Computed values

ZrMoGe (Pnma), (100) surface, 3.5 Å film | r2SCAN | mean distance to the nearest neighbour: 2.580 Å | distance between the film's outermost nuclei: 2.314 Å | shortest distance between two atoms: 2.552 Å